Q: What does r2SCAN meta-GGA give for an In atom (neighbours O at 2.09, 2.10, 2.10, 2.20 and 2.24 Å; nearest metal In at 3.12 Å; 5.58 Å from the defect) at an O vacancy with one H 2.6 Å away (charge 0; as H on metal; the missing O was bonded to 1 Ga and 3 Zn; the metals nearest to the vacant site are Ga at 2.0 Å, Zn at 2.3 Å, Zn at 2.6 Å, Zn at 2.8 Å and Zn at 3.3 Å) in amorphous InGaZnO4 of low density (5.53 g/cm³) (remark: not checked against measurements; a learned potential made the glass; the structure isn't a minimum in HSE06; it may ionize in a larger cell; this method's Ga and In couplings were 30 to 70% too small in two measured radicals; the isotropic part lacks core polarization; this form is never the stable one in HSE06)?
A: The isotropic ¹¹⁵In hyperfine coupling is 106 MHz, the principal ¹¹⁵In hyperfine value (smallest in size) is 105 MHz, the principal ¹¹⁵In hyperfine value (middle in size) is 105 MHz and the principal ¹¹⁵In hyperfine value (largest in size) is 107 MHz.